Computed values

WReO6 (P4/mmm), +3% uniaxial strain along [001] by AM05 => D(E) averaged from about 0.2 eV below to about 0.2 eV above EF 0.167 states/eV per atom, strain energy 22.76 meV/atom, uniaxial stress σ (positive in tension) 16.96 GPa
gray antimony (Sb), ε_[11-20] = +2%, uniaxial by DFT (PBE) (remark: doubtful: the average over energy may be far from the value at the Fermi level itself, and can even change the other way) => D(E) averaged from about 0.2 eV below to about 0.2 eV above EF 0.064 states/eV per atom
Cd2CuTi (P4/mmm), at 16 GPa by DFT (PBEsol) => D(E) averaged from about 0.2 eV below to about 0.2 eV above EF 1.113 states/eV per atom, average electron speed at the Fermi level 3.082 10⁵ m/s
AlB2-type MoB2, -3% (0001) biaxial strain by DFT (PBE) => D(E) averaged from about 0.2 eV below to about 0.2 eV above EF 0.486 states/eV per atom, average electron speed at the Fermi level 6.525 10⁵ m/s
TiSnTaS6 (#156) by PBE+D3(BJ) => D(E) averaged from about 0.2 eV below to about 0.2 eV above EF 0.272 states/eV per atom
Bi7As3 (#8), (010)-plane biaxial strain: -3%, cell clamped out of plane by DFT-LDA (remark: doubtful) => D(E) averaged from about 0.2 eV below to about 0.2 eV above EF 0.152 states/eV per atom
ZrNb2N3 (#71) by DFT (r2SCAN) => D(E) averaged from about 0.2 eV below to about 0.2 eV above EF 0.326 states/eV per atom
WVC2 (#25), +1% (001) biaxial strain by optB88-vdW => D(E) averaged from about 0.2 eV below to about 0.2 eV above EF 0.763 states/eV per atom, average electron speed at the Fermi level 2.904 10⁵ m/s, strain energy 4.212 meV/atom, average in-plane normal stress (+ tensile, − compressive) 6.816 GPa
HoAgSe2 (I41/amd) by DFT (PBEsol) (remark: doubtful) => D(E) averaged from about 0.2 eV below to about 0.2 eV above EF 0.776 states/eV per atom, near-EF spin polarization -83.23 %
rock-salt ScSe (Fm-3m) by r2SCAN+SOC => D(E) averaged from about 0.2 eV below to about 0.2 eV above EF 0.602 states/eV per atom, average electron speed at the Fermi level 6.602 10⁵ m/s
In2AlBC2 (#187), pressurized to 2 GPa by DFT (PBEsol) => D(E) averaged from about 0.2 eV below to about 0.2 eV above EF 0.314 states/eV per atom
TmMg (#221) by DFT (r2SCAN) (remark: doubtful: the average over energy may be far from the value at the Fermi level itself, and can even change the other way) => D(E) averaged from about 0.2 eV below to about 0.2 eV above EF 4.103 states/eV per atom, average electron speed at the Fermi level 1.027 10⁵ m/s, near-EF spin polarization -80.21 %
Fe6PtNi (#123), -2.25% (110) biaxial strain by SCAN => D(E) averaged from about 0.2 eV below to about 0.2 eV above EF 0.631 states/eV per atom, near-EF spin polarization -60.61 %, maximum site-projected spin moment 2.942 μ_B
PtSe (#225) by DFT (r2SCAN) => D(E) averaged from about 0.2 eV below to about 0.2 eV above EF 0.486 states/eV per atom, average electron speed at the Fermi level 11.54 10⁵ m/s, Hill shear modulus 38.47 GPa, E_VRH 106.1 GPa, elastic tensor component C11 276.7 GPa, elastic tensor component C12 81.35 GPa
D022 TiAl3 (#139) by DFT (PBEsol) => D(E) averaged from about 0.2 eV below to about 0.2 eV above EF 0.431 states/eV per atom, average electron speed at the Fermi level 4.644 10⁵ m/s
CdI2-type IrTe2 by DFT-LDA => D(E) averaged from about 0.2 eV below to about 0.2 eV above EF 0.577 states/eV per atom, average electron speed at the Fermi level 5.998 10⁵ m/s
HfNiSi2 (Pmn21) by DFT (PBE) => D(E) averaged from about 0.2 eV below to about 0.2 eV above EF 0.282 states/eV per atom
PbSiAs2 (#160) by SCAN => D(E) averaged from about 0.2 eV below to about 0.2 eV above EF 0.444 states/eV per atom
TaNiAl2 (#139), pressurized to 3 GPa by DFT (PBEsol) => D(E) averaged from about 0.2 eV below to about 0.2 eV above EF 0.785 states/eV per atom, average electron speed at the Fermi level 2.745 10⁵ m/s
YZrFe4 (#216) by DFT (r2SCAN) => D(E) averaged from about 0.2 eV below to about 0.2 eV above EF 0.365 states/eV per atom, near-EF spin polarization -28.90 %, maximum site-projected spin moment 2.327 μ_B
cubic CdHfO3 by DFT (PBEsol) (remark: doubtful) => D(E) averaged from about 0.2 eV below to about 0.2 eV above EF 0.067 states/eV per atom
Ti5RuAlC3 (#160), ε_[0001] = +3%, uniaxial by WC => D(E) averaged from about 0.2 eV below to about 0.2 eV above EF 0.460 states/eV per atom
Nb3CN2 (#38) by DFT (r2SCAN) => D(E) averaged from about 0.2 eV below to about 0.2 eV above EF 0.235 states/eV per atom
LiAg2Sn (#225), keeping the LiPd2Sn lattice by DFT (PBEsol) => D(E) averaged from about 0.2 eV below to about 0.2 eV above EF 0.202 states/eV per atom, average electron speed at the Fermi level 13.24 10⁵ m/s, Drude plasma energy ħω_p averaged over directions 7.818 eV, directionally averaged resistivity–mean free path product 10.71 10⁻¹⁶ Ω m²